We ran rSCAN on VTeClBr (Imm2) and found that its net magnetization is 0.46 μ_B/atom.

When WTeO6 (No. 123) (P = 3 GPa) is calculated with DFT-PBEsol (remark: doubtful), the unit-cell edge length a is 5.402 angstrom, the unit-cell edge length c is 3.826 angstrom, the density is 6.060 g/cm3, the ⟨d_NN⟩ is 1.894 angstrom and the Te-site bond length averaged over the 6 nearest neighbours is 1.929 angstrom.